Computed values

RuSi (Pm-3m), in tension along [111], other stresses relaxed by r2SCAN (remark: past the first instability in r2SCAN) => length of the most stretched Ru–Si bond at 25% tensile strain 3.154 Å, length of the most stretched Ru–Si bond at 27.5% tensile strain 3.217 Å, length of the most stretched Ru–Si bond at 30% tensile strain 3.280 Å, length of the most stretched Ru–Si bond at 32.5% tensile strain 3.343 Å